DFT results

When an O atom (bonded to 1 In, 1 Ga and 1 Zn; 2.47 Å from the defect) at interstitial H (charge -1; as a hydroxyl; nearest metals Zn at 2.4 Å, Zn at 2.5 Å, In at 2.6 Å, Zn at 3.0 Å and Ga at 3.4 Å) in amorphous InGaZnO4 is calculated with HSE06 on r2SCAN geometries (remark: such values missed their lab check; a learned potential made the glass; metals trap two of the electrons, and in HSE06 such forms are almost never as stable as charge +1), the ¹⁷O QCC (C_Q) is 4.66 MHz.